DFT results

Task: estimate the r2SCAN+SOC result for Mg substituting for Ag (site 1 of 2) in 4H-Ag [P63/mmc] (1 in 48) (remark: doubtful: it includes the strain energy of another functional's geometry).
Answer: ΔE$_{sub}$ -0.42 eV